DFT results

AlCa2MnSe5 (No. 36) by r²SCAN => shear modulus of elasticity 19.6 GPa, elastic modulus 51.1 GPa, Poisson ratio 0.31, density ρ 4.30 g/cc, bulk modulus 43.5 GPa, universal anisotropy index (5G_V/GR + KV/KR − 6) 1.5
Ag2CsSbSe4 (No. 23) by r2SCAN+rVV10 => number of electrons in occupied 5p states per Sb atom 2.6, number of electrons in occupied 4p states per Se atom 4.7, selenium 4p band centre (filled states only, valence band top at zero) -2.69 eV